Computed values

[r2SCAN] TaMoNi14 (P4/mmm): nearest neighbours (Ni–Ni) = 2.46 Å, nearest neighbours (Mo–Ni) = 2.52 Å, nearest neighbours (Ta–Ni) = 2.52 Å
[r²SCAN+rVV10] ScPdNdTe3 (P21/m): absorption of a small sphere in water (400 to 700 nm) = 11 μm²/μm³, absorption of a small sphere in water (700 to 1350 nm) = 2.2 μm²/μm³
[HSE06] BaSrMgSb2 (Cmc21): calculated band gap = 1.01 eV
[r²SCAN+rVV10] HgAgCl4 (P21/c): mean Bader charge (Ag) = 0.84 e, mean Bader charge (Hg) = 0.89 e, mean Bader charge (Cl) = -0.43 e
[r²SCAN+U] Na2NiGaO4 (P2/m): quadrupole coupling size (Ga) = 31.2 MHz, highest NQR line (Ga) = 15.7 MHz
[r2SCAN] SnGa3Ni12 (P4/mmm): magnetisation = 0.20 T, spin polarisation at Fermi level = -62 %
[r²SCAN+rVV10] InGeSe (R-3m): elastic constant (C11) = 90.1 GPa, elastic constant (C12) = 27.3 GPa, elastic constant (C13) = 14.2 GPa, elastic constant (C33) = 44.9 GPa, elastic constant (C44) = 12.4 GPa, elastic constant (C14) = -1.3 GPa
[HSE06] vacancy-ordered double perovskite cesium hexachlorotechnetate (Fm-3m): calculated least direct gap = 3.35 eV